Computed values

Eu2CuH6 (P-3m1) by r2SCAN → magnetization M 1.5 μB per atom
W3VS8 (P-6m2, #187), fixed W3VSe8 cell by HSE06 → magnetization M 0.1 μB per atom